Calculated properties

Compound  System  Functional  Remark  ¹⁷O NMR quadrupolar coupling parameter C_Q [MHz]
InGaZnO₄ in a low-density amorphous state at 5.24 g/cm³  O atom (bonded to 2 In and 1 Zn at 1.97 to 2.06 Å), defect-free, quenched sample 2  LAK on r2SCAN geometries  such values missed their lab check; a learned potential made the glass  4.43